DFT results

formula	space group	case	functional	remark	result
NH3 adsorbed on Mo(110) precovered with 2.7 N(CH3)2 per nm²	-	1.12 nm² cell	r2SCAN+rVV10//rev-vdW-DF2	the same calculation in rev-vdW-DF2 missed its lab check on clean surfaces	binding energy to the surface (negative if bound) -0.93 eV; change in E_ads with respect to the pristine surface (positive = less strongly bound) 0.28 eV
the reaction Ti(CH3)2* + H* → Ti(CH3)* + CH4* on Si-terminated C54-TiSi2(111)	-	-	r2SCAN+rVV10//rev-vdW-DF2	this method puts whole depositions too far uphill	reaction energy for separately adsorbed reactants and products -0.49 eV
V_O containing one H in a-In2O3	-	avg. over sites	HSE06	a learned potential made the glass; not checked against measurements	reaction energy per H for filling the vacancy from H2 gas (negative = favorable), charge state 0 when empty and +1 when filled, Fermi level at the CBM -0.75 eV; reaction energy per H for filling the vacancy from H2 gas (negative = favorable), charge state +2 when empty and +1 when filled, Fermi level at the CBM 0.25 eV
wurtzite AlN alloyed with In and Y at 12.5% and 12.5% of the cation sites, respectively	-	σ = 0, single SQS configuration, Al36In6Y6N48	r2SCAN+rVV10	-	basal-plane static dielectric constant at fixed strain 9.28; ε_33^S (static) 11.40
solid In(C5H15N2Si)3 (C5H15N2Si has SMILES CN(C)[N-][Si](C)(C)C)	-	P-1 phase, molecular solid, 4 formula units in each primitive cell	rev-vdW-DF2	this method missed its lab check on differences between like compounds; this functional's sublimation energies depend on the pseudopotentials	static energy of sublimation ΔE_sub, phonons and molecular vibrations excluded 131.3 kJ/mol; enthalpy of sublimation at 298 K, estimated as the static sublimation energy minus 2RT 126.3 kJ/mol; ΔE (crystal → unrelaxed gas-phase molecules) 137.4 kJ/mol; molecular relaxation energy (gas-phase minimum minus isolated molecule at its crystal geometry) -6.0 kJ/mol
TiN(100) (clean surface)	-	reaction MoO2Cl2 → MoO2Cl2* (between the inhibitors) at a full inhibitor layer of 1-hexyne (bound by BuCCH → C6H9* + ½ H2; 5.6 per nm²), less one molecule per cell,, 1.78 nm² of surface per supercell	rev-vdW-DF2//r2SCAN+rVV10	not checked against measurements; the top may be a constrained point on the way into the layer	apparent barrier (transition state vs. separated reactants) -0.17 eV; transition-state energy relative to the adsorbed state 0.38 eV
N in an interstitial site at the coincidence boundary between MoSi2(110) (tetragonal) and SiC(111) (3C polytype, Si-terminated)	-	interfacial solute density of one atom per 0.71 nm², 4:9 surface cells in coincidence at 0.1°, SiC side strained by -2% and -2.3%	PBEsol	the same calculation in r2SCAN missed its lab check; an idealized interface, with no sites tried inside the SiC	solute-induced change in the work of separation per solute atom in the Rice-Wang model, solute on the MoSi2 side after fracture (negative = embrittling) 0.03 eV
4H-SiC	P63mc	interstitial N, net spin 0 μB at charge +1 and 1 μB at charge 0	r²SCAN	such barriers missed their lab check, and real ones can be far lower	classical electron-capture energy barrier from the crossing of the configuration-coordinate curves, initial charge +1 1.48 eV; Marcus activation energy for electron capture by the defect in charge state +1 1.61 eV; classical hole capture barrier at charge 0 from the configuration coordinate diagram 0.03 eV; Marcus barrier for hole capture in charge state 0 0.02 eV
short-circuited TaN(111)/ZrO2(001)/TaN(111) capacitor with a polar Pca2_1 film and Ta-terminated electrodes	-	monodomain film 8 cation layers thick, rock-salt TaN strained into registry with it, atomically sharp interfaces, cubic fluorite taken as zero polarization, layer count starting next to the electrode that P points away from	r2SCAN+rVV10	not checked against measurements; an electrode reconstructed	out-of-plane polar displacement of cations relative to anions in cation layer 2 0.31 Å; out-of-plane polar displacement of cations relative to anions in cation layer 3 0.32 Å; out-of-plane polar displacement of cations relative to anions in cation layer 4 0.32 Å; out-of-plane polar displacement of cations relative to anions in cation layer 5 0.33 Å; out-of-plane polar displacement of cations relative to anions in cation layer 6 0.33 Å; out-of-plane polar displacement of cations relative to anions in cation layer 7 0.33 Å
monoclinic NbTe2	C2/m	r2SCAN structure, axes b < c < a	LAK + Boltzmann transport with a constant relaxation time	the same calculation in r2SCAN missed its lab check on Hall coefficients for a constant mean free path; without dispersion, so weakly bound layers or chains may lie too far apart; so anisotropic that a polycrystal's value can lie far from the mean	ordinary Hall effect (OHE) coefficient averaged over orientations at 295 K (weak field, negative for electrons) 4.18 ×10⁻¹⁰ m³/C
gaseous WO(OMe)⁺	-	triplet, cation of: methoxooxotungsten	PBE0-D3(BJ)//ωB97X-D3(BJ)	the singlet is spin-contaminated, so the true gap may differ much; a ground state's spin is unsure	electronic energy difference (singlet minus triplet) 0.17 eV
organosilicate glass (SiCOH) with CH3/Si = 2/3 (Si27C18O45H54 model)	-	one Ar atom, deepest energy well in a single cell, centered 2.9 Å from the closest atom of the undisturbed matrix, with a closest contact of 3.01 Å between Ar and H	r2SCAN on r2SCAN+rVV10 geometries	not checked against measurements; the glass is a bond-switching model	solution energy (relative to the free gas, negative if bound) -0.06 eV
dinickel silicide (Ni2Si)	Pnma	cobalt dopant on a nickel site (Co_{Ni}), 4c Ni position, closest atom Si at 2.32 Å	RPBE + defect scattering theory	not checked against measurements	Tr(Δρ_0)/(3c) (c → 0) 5.17 μΩ cm per at.%
Si–O bond cleavage in Si(NH2)2(OH)-OSiH3 (silicon oxynitride cluster model) by H2O in aqueous solution	-	associative pathway in pure water, 3 extra explicit H2O	DLPNO-CCSD(T)/CBS//B3LYP-D4 plus ωB97M-V/SMD solvation	this method missed its lab check	Gibbs energy of the third reaction intermediate (adduct) minus the summed Gibbs energies of the individual reactants at 25 °C -21.5 kJ/mol; Gibbs free energy of the fourth transition state (Si-O bond cleavage) relative to the separated reactants at 25 °C 41.8 kJ/mol; ΔG_PC relative to isolated reactants (T = 25 °C) -14.0 kJ/mol
anatase-phase TiO2 with 2 Nd substituted for Ti and 1 O atom removed in a cell of 8 formula units	-	minimum-energy configuration among those examined, symmetry P1, at zero applied stress, ideal anatase axes ordered a ≤ b	PBEsol	not checked against measurements; the anatase cell is probably only metastable; the anatase cell is partly reconstructed	a-axis lattice constant 3.716 Å; lattice constant b 3.968 Å; cell length c 10.729 Å; V/f.u. 38.94 Å3; maximum deviation of the cell angles from 90° 8.8 deg
titanium trialuminide (TiAl3)	I4/mmm	migration of the oxygen interstitial	RPBE on rescaled r2SCAN geometries	not checked against measurements	diffusion barrier in the (001) plane without zero-point correction 0.27 eV; diffusion barrier in the (001) plane with r2SCAN zero-point correction 0.27 eV
NaBa2O	Cmme	relaxed using the r2SCAN functional, a the shortest axis and b the longest	PBEsol + Boltzmann transport with a constant mean free path	the same calculation in r2SCAN missed its lab check; without dispersion, so weakly bound layers or chains may lie too far apart	low-field Hall coefficient R_0 for H ∥ a at T = 295 K 6.63 ×10⁻¹⁰ m³/C; normal Hall coefficient at 295 K (low field along b, negative for n-type conduction) -9.01 ×10⁻¹⁰ m³/C; low-field ordinary R_H (295 K, H ∥ c) -5.27 ×10⁻¹⁰ m³/C; ordinary Hall effect (OHE) coefficient averaged over orientations at 295 K (weak field, negative for electrons) -2.55 ×10⁻¹⁰ m³/C
the aqueous reaction H3PO4 + Sn(OH)3(NHSn(OH)3) → Sn(OH)3(OP(O)(OH)2) + Sn(OH)3(NH2)	-	undissociated molecules at 1 mol/L in pure water, no explicit solvent	LC-ωPBE-D3(BJ)/SMD//B3LYP-D4	checked against only a few measurements	Δ_rG(25 °C) -21.5 kJ/mol
gas-phase reaction Ru(iPr-amd)2 + H2O → Ru(OH)(iPr-amd) + HiPr-amd	-	iPr-amd: N,N'-diisopropylacetamidinato	transition-state theory on r2SCAN-D4//PBE0-D3(BJ)	not checked against measurements; the saddle lies below the separated products; the barrier from the reactants' complex may be much higher	log10 k_eff (s⁻¹) per molecule at 100 Pa co-reactant pressure and 200 °C -0.2; log10 k_eff (s⁻¹) per molecule at 100 Pa co-reactant pressure and 300 °C 1.6; log10 k_eff (s⁻¹) per molecule at 100 Pa co-reactant pressure and 400 °C 2.8
amorphous In-Zn oxide (In:Zn = 1:1)	-	O atom (bonded to 3 In and 1 Zn; 3.16 Å from the defect) at interstitial H (charge +1; as a hydroxyl; nearest metals Zn at 2.4 Å, In at 2.5 Å, Zn at 2.6 Å, In at 2.7 Å and Zn at 2.7 Å)	r²SCAN	not checked against measurements; a learned potential made the glass; includes a lasting rearrangement of the glass; without the cell's charged background, about 0.2 eV higher per unit of positive charge; with the core hole its sign may differ	initial-state contribution to the O 1s binding energy shift from the average over O atoms in the defect-free film 0.57 eV; O 1s BE shift (initial state only, same atom, defective minus pristine) 0.09 eV
amorphous Al2O3 film surface with an areal OH density of 7.2/nm²	-	reaction AlMe3 → AlMe2* + Me* (AlMe3 = trimethylaluminium) at a full inhibitor layer of (dimethylamino)trimethylsilane (bound by SiMe3(NMe2) + H* → SiC3H9* + C2H7N; 2.7 per nm²), 1.11 nm² supercell, gas pressure 10 Pa	transition-state theory on optB88-vdW//r2SCAN+rVV10	not checked against measurements; a higher saddle may lie on the way; no saddle was found; one patch of a glass that a learned potential made; the product can fall back, so it assumes a further step that takes 1 s; the products lie above the transition state; the slab has a lower form; with estimated vibrations	log10 of the site-normalised net rate (s⁻¹) at 150 °C, parallel reactions not considered -16.7; log10 of the site-normalised net rate (s⁻¹) at 250 °C, parallel reactions not considered -16.5; log10 of the site-normalised net rate (s⁻¹) at 350 °C, parallel reactions not considered -16.4
added nitrogen atom in amorphous TaN	-	in one cell, at the most stable site, with nearby atoms Ta 2.14, Ta 2.18, Ta 2.18, Ta 2.21, Ta 2.22, Ta 2.39 Å away, without zero-point energy	r²SCAN	not checked against measurements; a learned potential made the glass	energy of solution per solute atom at the most favorable site with respect to gas-phase N2 -1.76 eV
the gas-phase dissociative electron attachment e⁻ + PMe2(NHMe) → PMe(NHMe)⁻ + CH3	-	-	ωB97M-V//ωB97X-D3(BJ)	not checked against measurements	minimum energy thermochemically required for the reaction at 0 K 2.57 eV
θ-copper dialuminide	-	antisite aluminum on the copper sublattice (Al_{Cu})	PBEsol	not checked against measurements	V_rel 7.8 Å3; rate of change of formation energy with (001) in-plane biaxial tensile strain -60 meV/%; formation energy change per unit tensile strain under [100] uniaxial stress -20 meV/%
an O vacancy in a stack of amorphous HfO2 between Pt(111) electrodes	-	7.9 Å from the electrode's outer plane at interface 2, in the amorphous HfO2, at a site bonded to 3 Hf, 9.9×10¹³ per cm²	HSE06	one site in one model; run without spin	q at E_F of the electrode 2 e; number of electrons transferred from the defect to the electrode (Bader) 0.92; shortest distance between Hf atoms across the vacancy 3.43 Å
amorphous multicomponent oxide with In, Ga and Zn cations in a mole ratio of 2:1:2	-	O atom (bonded to 2 In and 1 Ga at 1.84 to 2.20 Å), defect-free quenched configuration #3	HSE06 on r2SCAN geometries	such values missed their lab check; a learned potential made the glass	oxygen-17 quadrupolar coupling C_Q 5.93 MHz
second intermediate (Int2) for H2F3⁻ attack on Si(GeH3)(OH)2-GeH3 (a cluster representing SiGe) leading to Si–Ge bond rupture in water	-	3 further explicit waters, etchant at 1 mol/L, associative path; at this point: adduct	ωB97M-V/SMD//B3LYP-D4	-	Si-Ge WBO (bond to leaving group) 0.89; IAO atomic charge at the Si centre 1.19 e; IAO atomic charge on the departing Ge atom 0.12 e; Wiberg index of the Si–F bond just formed 0.39
gas-phase dissociative electron attachment e⁻ + HfCl3(NMe2) → HfCl3 + NMe2⁻	-	-	B2GP-PLYP-D3(BJ)//ωB97X-D3(BJ)	not checked against measurements	minimum energy thermochemically required for the reaction at 0 K 3.87 eV
aqueous equilibrium [Fe(CN)4(H2O)2]²⁻ + CN⁻ ⇌ [Fe(CN)5(H2O)]³⁻ + H2O	-	ligand, in any protonation state: cyanide	PBE0-D3(BJ)/SMD//B3LYP-D4 with 12 explicit outer waters	the same calculation in ωB97M-V/SMD missed its lab check; the method's mean absolute error on like measurements is 2.2 log units; a species may have a lower form	log10 of the stability constant at 25 °C 10.8
a-InGaZnO4 (cooling rate 3 K/ps)	-	O atom (bonded to 1 In, 1 Ga and 1 Zn; to 2 In and 1 Ga without the defect; 2.01 Å from the defect) at an O vacancy holding one H (charge +1; as H on metal; the missing O was bonded to 2 In and 1 Zn; nearest metals Zn at 2.1 Å, In at 2.1 Å, In at 2.1 Å, Ga at 3.0 Å and Zn at 3.5 Å)	r²SCAN	such values missed their lab check; a learned potential made the glass	oxygen-17 quadrupolar coupling C_Q 2.72 MHz; electric field gradient asymmetry parameter 0.87
the reaction SiH3N(CH3)2* → SiH2N(CH3)2* + H* on Si-terminated hexagonal MoSi2(10-11)	-	-	RPBE//rev-vdW-DF2	-	apparent activation energy relative to the gas-phase reactant 0.97 eV
H-decorated O vacancy near the interface of amorphous HfO2 on amorphous In3GaZn2O8	-	1.2 Å into the a-In3GaZn2O8 from interface 1	HSE06	one site in one model; the defect moves or rebonds away from this site; a lower structure may be missing; the passivant doesn't stay bonded at the defect; not checked against measurements	E_B, positive when bound, relative to interstitial H 6.3 Å deep in amorphous In3GaZn2O8, E_F at the centre of the amorphous In3GaZn2O8 gap -1.96 eV; H binding energy relative to interstitial H 6.3 Å into a-In3GaZn2O8, positive if bound, E_F at the CBM of a-In3GaZn2O8 0.05 eV